First-principles data

## ordered W0.2Mo0.8Ge2 (No. 69), As-for-Ge substitution (As_Ge) (next to 5 Ge, 2 Mo and 3 W), 1 in 30
r2SCAN+SOC results
remark: doubtful: it includes the strain energy of another functional's geometry
substitution energy: 0.22 eV

## AgPd14Cr (No. 123)
HSEsol results
DOS within ~0.4 eV of EF: 0.616 states/eV per atom
degree of spin polarisation around EF: -54.98 %
maximum spin magnetic moment on a single atom: 3.524 μB

## GaInNb4C2 (No. 187), neutral vacancy on the In sublattice (V_In), 32-atom cell, from the pure elements
TM results
remark: doubtful: it includes the strain energy of another functional's geometry
E_form: 2.76 eV

## RhRuTaGe, (100) thin film, about 8 Å thick, with Co for the outermost Rh
vdW-DF-C09 results
electron work function: 4.40 eV

## ordered Cs2S0.5Se0.5 (No. 166), neutral Se-on-S antisite (Se_S), 24-atom cell, from the pure elements
r²SCAN results
E_form: -0.12 eV

## V2CuO6 (110) (No. 2), 6.4 Å film
HSE results
VBM depth below vacuum: 8.81 eV

## Ir5Ge7 (No. 107), Fe-for-Ir substitution (Fe_Ir) (5-fold site), 1 in 15
HSE results
DOS within ~0.4 eV of EF: 0.343 states/eV per atom

## La4Ba (101) (No. 139), 11.0 Å film
HSEsol results
DOS within ~0.2 eV of EF: 1.372 states/eV per atom

## PtY2Si, (001) thin film, about 7 Å thick (on the ordered crystal's own axes)
r²SCAN results
calculated energy gap: 0.00 eV

## InTi4, (010) thin film, about 8 Å thick ({001} on the underlying tetragonal axes)
GGA-PBEsol results
lattice parameter along the a axis: 3.050 Å
b: 14.82 Å
mean nearest-neighbour distance: 2.769 Å
distance between the outermost atomic planes: 6.203 Å

## MgAg2TeSe4 (Imma), neutral Mg vacancy, 32-atom cell
r²SCAN results
DOS within ~0.4 eV of EF: 0.307 states/eV per atom

## TaMoSi (P-62m)
r²SCAN results
lattice parameter along the a axis: 6.911 Å
lattice constant c: 3.314 Å